When an In atom (bonded to 5 O at 2.08 to 2.16 Å) in low-density amorphous InGaZnO4 (5.24 g/cm³) (defect-free, melt-quenched sample 4) is calculated with r2SCAN with semicore states (remark: such values missed their lab check, which had only other elements; a learned potential made the glass), the ¹¹⁵In quadrupolar coupling constant C_Q is 142 MHz. When an In atom (bonded to 5 O at 2.10 to 2.26 Å) in amorphous In-Ga-Zn oxide (In:Ga:Zn = 10:1:1) (defect-free, quenched sample 3) is calculated with DFT-r2SCAN (remark: such values missed their lab check, which had only other elements; a learned potential made the glass), the ¹¹⁵In quadrupolar coupling constant C_Q is -97 MHz and the quadrupolar asymmetry is 0.51.